DFT results

At the DFT-r2SCAN level, a Mg_Zr-Hf_Zr pair in monoclinic ZrO2 (P21/c) (charge state 0) (remark: such values missed their lab check) shows an initial-state O 1s BE shift vs. pristine bulk (one atom, 1.3 Å from defect center) of -0.48 eV, an initial-state O 1s BE shift vs. pristine bulk (one atom, 1.4 Å from defect center) of -0.30 eV, an initial-state O 1s BE shift vs. pristine bulk (one atom, 2.4 Å from defect center) of -0.11 eV, a mean initial-state O 1s binding energy shift from the pristine crystal for 2 atoms at 2.9 Å from the defect centre, 3rd highest in value of 3 inequivalent sets there of -0.41 eV, an initial-state O 1s core-level binding energy shift relative to the pristine crystal for an atom 2.9 Å from the defect center (2nd highest value among 3 inequivalent site types at that distance) of -0.19 eV and an initial-state O 1s core-level binding-energy shift relative to the perfect crystal (single atom 2.9 Å from the defect center, highest value among 3 inequivalent sites at that distance) of -0.13 eV.